DFT results

We ran hybrid DFT (HSE06) on In3La (Pm-3m) (relaxed using the r2SCAN functional) and found that its v_F (Fermi-surface average) is 9.73 ×10⁵ m/s.
When Al7Cu2Ca3 (R-3m) (relaxed using the r2SCAN functional) is calculated with DFT (r2SCAN), the v_F (Fermi-surface average) is 7.19 ×10⁵ m/s.
We ran r2SCAN + spin-orbit coupling on RhZrGe (Pnma) (structure optimized with r2SCAN, axes chosen so that c > a > b) and found that its v_F (Fermi-surface average) is 3.17 ×10⁵ m/s.
We ran DFT (r2SCAN) on WAlB (Cmcm) (r2SCAN structure, axes c < a < b) and found that its v_F (Fermi-surface average) is 5.70 ×10⁵ m/s.
When CaAu5 (F-43m) (r2SCAN structure) is calculated with hybrid DFT (HSE06), the v_F (Fermi-surface average) is 9.39 ×10⁵ m/s.
When BiPd (P2_1/c) (r²SCAN meta-GGA geometry, axes labelled b, c, a from longest to shortest) is calculated with DFT-PBEsol, the v_F (Fermi-surface average) is 6.65 ×10⁵ m/s.
When rhombohedral trinickel disulphide (relaxed using the r2SCAN functional) is calculated with DFT (r2SCAN), the v_F (Fermi-surface average) is 3.77 ×10⁵ m/s.
When PtLu2 (Pnma) (structure optimized with r2SCAN, axes chosen so that c > a > b) is calculated with DFT (r2SCAN), the v_F (Fermi-surface average) is 2.76 ×10⁵ m/s.
When AgMgLa (P-62m) (relaxed using the r2SCAN functional) is calculated with LAK, the v_F (Fermi-surface average) is 3.37 ×10⁵ m/s.
We ran DFT (r2SCAN) on Rh3Se8 (R-3) (relaxed using the r2SCAN functional) and found that its v_F (Fermi-surface average) is 4.15 ×10⁵ m/s.
We ran r2SCAN + spin-orbit coupling on D022-Ga3Ti (relaxed using the r2SCAN functional) and found that its v_F (Fermi-surface average) is 6.79 ×10⁵ m/s.
We ran DFT-PBEsol on Cu4Na3S4 (Pbam) (r²SCAN meta-GGA geometry, axes labelled b, a, c from longest to shortest) and found that its v_F (Fermi-surface average) is 3.34 ×10⁵ m/s.
When PbCuY (P6_3mc) (relaxed using the r2SCAN functional) is calculated with DFT (r2SCAN), the v_F (Fermi-surface average) is 5.89 ×10⁵ m/s.
When Pt3Ta (P2_1/m) (r2SCAN-relaxed structure, a < b < c) is calculated with hybrid DFT (HSE06), the v_F (Fermi-surface average) is 5.09 ×10⁵ m/s.
We ran DFT (r2SCAN) on PtTaTe5 (Cmcm) (r2SCAN-relaxed structure, a < b < c) (remark: without dispersion, so weakly bound layers or chains may lie too far apart) and found that its v_F (Fermi-surface average) is 7.75 ×10⁵ m/s.
We ran hybrid DFT (HSE06) on Sn3Zr5B (P6_3/mcm) (relaxed using the r2SCAN functional) and found that its v_F (Fermi-surface average) is 4.06 ×10⁵ m/s.
We ran DFT-PBEsol on AlHf3N (Cmcm) (r²SCAN meta-GGA geometry, axes labelled b, c, a from longest to shortest) and found that its v_F (Fermi-surface average) is 4.64 ×10⁵ m/s.
We ran hybrid DFT (HSE06) on BaSb3 (C2/m) (structure relaxed with r2SCAN, axes chosen so that a > b > c) (remark: without dispersion, so weakly bound layers or chains may lie too far apart; its Fermi surface is small, so slight doping could change this greatly) and found that its v_F (Fermi-surface average) is 5.22 ×10⁵ m/s.
When Cu3Au-type Ir3Sc (relaxed using the r2SCAN functional) is calculated with DFT-PBEsol, the v_F (Fermi-surface average) is 5.25 ×10⁵ m/s.
When Lu3BC3 (Cmcm) (r2SCAN-relaxed structure, a < b < c) is calculated with DFT (r2SCAN), the v_F (Fermi-surface average) is 4.78 ×10⁵ m/s.
When Cu3Au-type Pt3Ti (relaxed using the r2SCAN functional) is calculated with hybrid DFT (HSE06), the v_F (Fermi-surface average) is 6.48 ×10⁵ m/s.
We ran DFT (r2SCAN) on full-Heusler SnZrNi2 (relaxed using the r2SCAN functional) and found that its v_F (Fermi-surface average) is 4.46 ×10⁵ m/s.
We ran r2SCAN + spin-orbit coupling on Rh3La (P6_3/mmc) (relaxed using the r2SCAN functional) and found that its v_F (Fermi-surface average) is 3.28 ×10⁵ m/s.
When Pd2Ca3 (R-3) (relaxed using the r2SCAN functional) is calculated with hybrid DFT (HSE06), the v_F (Fermi-surface average) is 5.56 ×10⁵ m/s.